First-principles data

At the GGA-PBE level, Zn4Sn3GeO12 (Cm) (remark: doubtful: the cell and its end members may not have kept one structure) shows an energy of mixing from ZnGeO3 and ZnSnO3 in the Ibam structure of 3.712 meV/atom.